Calculated properties

Within PBEsol on HSE06 geometries, the complex formed by substitutional Pt and substitutional S in c-elemental silicon (charge +1, spin 1/2, about C1 symmetry, nucleus: Si with 3 Si at 2.34 to 2.37 Å and 1 Pt at 2.35 Å, 2.35 Å from the atom with the most spin) (remark: rough, as it's sensitive to the k-mesh; the isotropic part lacks core polarization) is found to have an isotropic hyperfine interaction with the ²⁹Si nucleus of -49.0 MHz and an anisotropic part b of the silicon-29 hyperfine interaction (where A∥ = a + 2b) of -13.6 MHz.

Within r²SCAN on HSE06 geometries, the complex formed by a Si-on-C antisite and Si-site vanadium in 4H-carborundum (4H polytype, charge +2, spin 1/2, on the hexagonal site of C and the hexagonal site of Si, about Cs symmetry, nucleus: Si with 4 C at 1.88 to 1.90 Å, 3.59 Å from the atom with the most spin, mean of 2 alike) (remark: rough, as it's sensitive to the k-mesh; the isotropic part lacks core polarization) is found to have an isotropic hyperfine interaction with the ²⁹Si nucleus of -10.0 MHz and an anisotropic part b of the silicon-29 hyperfine interaction (where A∥ = a + 2b) of -0.82 MHz.

Within HSE, Si-site Tc in beta-trisilicon tetranitride (charge 0, spin 1/2, about Cs symmetry, nucleus: Si with 4 N at 1.71 to 1.75 Å, 3.27 Å from the atom with the most spin, mean of 2 alike) (remark: the isotropic part lacks core polarization) is found to have an isotropic hyperfine interaction with the ²⁹Si nucleus of -23.0 MHz and an anisotropic part b of the silicon-29 hyperfine interaction (where A∥ = a + 2b) of -1.72 MHz.

Si-site Cr in zinc-blende Si$_{0.5}$Ge$_{0.5}$ (an ordered alloy, charge 0, spin 1, about Td symmetry, nucleus: Si with 4 Ge at 2.40 Å, 6.79 Å from the atom with the most spin, mean of 12 alike) was studied in HSE (remark: may be spin-contaminated; the isotropic part lacks core polarization), where its isotropic hyperfine interaction with the ²⁹Si nucleus equals -0.94 MHz and its anisotropic part b of the silicon-29 hyperfine interaction (where A∥ = a + 2b) equals 0.06 MHz.